{"compound": "La5Ga2Bi", "space_group": "I4/mcm", "method": "r²SCAN", "average volume per atom [Å^3/atom]": 32}
{"compound": "BaCaN", "space_group": "R3m", "method": "r2SCAN+rVV10", "average volume per atom [Å^3/atom]": 29}
{"compound": "Ag₆ZnIn₂", "space_group": "P4₂/mnm, tetragonal", "method": "r²SCAN", "average volume per atom [Å^3/atom]": 18}
{"compound": "Y8As4P3S", "space_group": "R-3m", "method": "r²SCAN", "average volume per atom [Å^3/atom]": 24}